{"compound": "diamond NV⁻ colour centre with germanium in the cap position, strain components of +2%, +1% and 0% and an isotope fraction of 0.57% C-13", "method": "r2SCAN with core polarisation", "contact coupling a of ¹³C at C1 [MHz]": 152}